Simulation summary

r²SCAN predicts that Pb5S3Se2 in R-3m (-4.5% uniaxial strain along [0001]) has an energy relative to the unstrained structure of 8.790 meV per atom and a uniaxial stress (tension positive) of -2.152 GPa. r²SCAN gives MgV₂O₆ (magnesium metavanadate) in C2/m, monoclinic ((001) plane strained biaxially by -1.6%) (remark: doubtful: this method may have relaxed the cell to another structure than the given one) an energy relative to the unstrained structure of 1.055 meV per atom and an average in-plane stress (tensile positive) of -0.758 GPa. PET-OMAD-S (machine-learned potential) predicts that alpha-cristobalite germanium oxide in P4₁2₁2, tetragonal (uniaxial [100] strain of +2.25%, laterally clamped) has an energy relative to the unstrained structure of 0.963 meV per atom and a uniaxial stress (tension positive) of 0.941 GPa. LDA gives AlBiSe in P2₁/m, monoclinic (under uniaxial strain of -2.4% in the [010] direction) an energy relative to the unstrained structure of 3.939 meV per atom and a uniaxial stress (tension positive) of -1.365 GPa. PET-MAD-S 1.6 (machine-learned potential) predicts that Mg₂PN₃ in Cmc2₁, orthorhombic ((100) plane strained biaxially by +1%) has an energy relative to the unstrained structure of 1.890 meV per atom and an average in-plane stress (tensile positive) of 2.835 GPa. BEEF-vdW gives Li2H6PtO6 in P-3 (-2.25% biaxial strain in the (0001) plane) an energy relative to the unstrained structure of 3.296 meV per atom and an average in-plane stress (tensile positive) of -2.458 GPa. GGA-PBEsol gives SrLa2S2F4 in I4/mmm (+1% biaxial strain in the (001) plane, other dimensions held) an energy relative to the unstrained structure of 2.296 meV per atom and an average in-plane stress (tensile positive) of 2.046 GPa. GGA-PBEsol gives BeHF in I2₁2₁2₁, orthorhombic ((100) plane strained biaxially by -2%) an energy relative to the unstrained structure of 1.666 meV per atom and an average in-plane stress (tensile positive) of -1.308 GPa. GGA-PBEsol gives AgBiF₄ in I4₁/amd, tetragonal (ε_biax = +2.4% in the (001) plane, all other strains zero) an energy relative to the unstrained structure of 8.677 meV per atom and an average in-plane stress (tensile positive) of 3.640 GPa. MACE-MPA-0+D3(BJ) (machine-learned potential) predicts that SnWMoS₆ in Cm, monoclinic (under uniaxial strain of -1% in the [010] direction) has an energy relative to the unstrained structure of 1.121 meV per atom and a uniaxial stress (tension positive) of -1.837 GPa. GGA-PBEsol predicts that BaLaAgS₃ in Cmcm, orthorhombic (under uniaxial strain of +1.5% in the [001] direction) has an energy relative to the unstrained structure of 1.309 meV per atom and a uniaxial stress (tension positive) of 1.100 GPa. PET-MAD-S 1.6+D3(BJ) (machine-learned potential) predicts that ScInN₂ in R3m, rhombohedral ((0001) plane strained biaxially by -1.5%) has an energy relative to the unstrained structure of 5.716 meV per atom and an average in-plane stress (tensile positive) of -4.213 GPa. GFN1-xTB (tight binding) gives SnGeSi in P-3m1 (+5.4% shear strain between [11-20] and [1-100]) an energy relative to the unstrained structure of 6.776 meV per atom and a shear stress τ of 1.518 GPa. BEEF-vdW predicts that graphite (carbon) in P6₃/mmc, hexagonal ([112̄0], [0001] shear strain component = +3.6%) (remark: doubtful: it relaxed to a cell whose proportions differ from the given one's by over 8%) has an energy relative to the unstrained structure of 0.068 meV per atom and a shear stress τ of 0.061 GPa. GGA-PBEsol predicts that InAl₃Sb₂P₂ in P3m1, trigonal (under uniaxial strain of +1.5% in the [11̄00] direction) has an energy relative to the unstrained structure of 1.575 meV per atom and a uniaxial stress (tension positive) of 1.293 GPa. PBEsol+D3 gives InS (indium(II) sulfide) in Pnnm, orthorhombic (ε_biax = +1% in the (001) plane, all other strains zero) (remark: doubtful: it relaxed to a cell whose proportions differ from the given one's by over 8%) an energy relative to the unstrained structure of 1.729 meV per atom and an average in-plane stress (tensile positive) of 1.199 GPa. GFN1-xTB (tight binding) predicts that Ge₅Si₃ in Pm, monoclinic ((001) plane strained biaxially by +2.4%) has an energy relative to the unstrained structure of 11.63 meV per atom and an average in-plane stress (tensile positive) of 3.178 GPa. SevenNet-l3i5 (machine-learned potential) predicts that MgFePt₂ in P4/mmm, tetragonal ((001) plane strained biaxially by -0.5%) (remark: doubtful: it relaxed to a cell whose proportions differ from the given one's by over 8%) has an energy relative to the unstrained structure of 0.657 meV per atom and an average in-plane stress (tensile positive) of -1.531 GPa. r²SCAN predicts that InGaZnO₄ (indium gallium zinc oxide) in R3m, rhombohedral ((0001) plane strained biaxially by +2%) has an energy relative to the unstrained structure of 7.660 meV per atom and an average in-plane stress (tensile positive) of 5.216 GPa. SevenNet-0 (machine-learned potential) predicts that B20 RuGe (uniaxial [110] strain of +1%, laterally clamped) has an energy relative to the unstrained structure of 0.712 meV per atom and a uniaxial stress (tension positive) of 1.663 GPa. MACE-MPA-0 (machine-learned potential) predicts that Pd₃In in Pm3̄m, cubic (ε_biax = +1.5% in the (111) plane, all other strains zero) has an energy relative to the unstrained structure of 6.163 meV per atom and an average in-plane stress (tensile positive) of 3.783 GPa. r2SCAN-L predicts that SnSi₃ in Cm, monoclinic ((001) plane strained biaxially by +1.5%) has an energy relative to the unstrained structure of 4.379 meV per atom and an average in-plane stress (tensile positive) of 2.200 GPa. r2SCAN+D3(BJ) predicts that WMo₃Se₈ in P6̄m2, hexagonal (under uniaxial strain of -0.75% in the [112̄0] direction) has an energy relative to the unstrained structure of 0.659 meV per atom and a uniaxial stress (tension positive) of -1.385 GPa. r²SCAN gives Ag₂ZnPbS₄ in I4̄, tetragonal (ε_biax = -1.5% in the (001) plane, all other strains zero) an energy relative to the unstrained structure of 4.376 meV per atom and an average in-plane stress (tensile positive) of -2.044 GPa.